Calculated properties

(100) intermetallic Fe$_2$Ni$_5$ surface (C2/m), 15.0 Å thick film | DFT-PBEsol | mean distance to the nearest neighbour: 2.420 Å | distance between the film's outermost nuclei: 14.01 Å | shortest distance between two atoms: 2.358 Å
Cu2CdSiS3Se (Cm), (010) surface, 15.5 Å film | DFT-HSE06 | mean distance to the nearest neighbour: 2.238 Å | distance between the film's outermost nuclei: 15.56 Å | shortest distance between two atoms: 2.062 Å
Mg3S2Se (Immm), (010) surface, 10.6 Å film | DFT-HSE06 | mean distance to the nearest neighbour: 2.579 Å | distance between the film's outermost nuclei: 8.310 Å | shortest distance between two atoms: 2.509 Å
(100) intermetallic YCo$_2$Ga$_2$ surface (I4/mmm), 8.0 Å thick film | DFT-PBEsol | mean distance to the nearest neighbour: 2.433 Å | distance between the film's outermost nuclei: 6.941 Å | shortest distance between two atoms: 2.333 Å
lanthanum aluminum germanide (La$_8$Al$_2$Ge) (C2/m), (001) face, 13.4 Å thick film | DFT-r2SCAN | mean distance to the nearest neighbour: 3.153 Å | distance between the film's outermost nuclei: 12.37 Å | shortest distance between two atoms: 3.059 Å
(110) intermetallic Sr$_2$Ca$_2$Mg surface (I4/mmm), 8.8 Å thick film | DFT-r2SCAN | mean distance to the nearest neighbour: 3.646 Å | distance between the film's outermost nuclei: 5.982 Å | shortest distance between two atoms: 3.497 Å
(100) intermetallic VCr$_7$ surface (I4/mmm), 8.0 Å thick film | DFT-r2SCAN | mean distance to the nearest neighbour: 2.390 Å | distance between the film's outermost nuclei: 6.152 Å | shortest distance between two atoms: 2.365 Å
(0001) intermetallic VMo$_6$ surface (R-3m), 12.6 Å thick film | DFT-r2SCAN | mean distance to the nearest neighbour: 2.568 Å | distance between the film's outermost nuclei: 11.16 Å | shortest distance between two atoms: 2.386 Å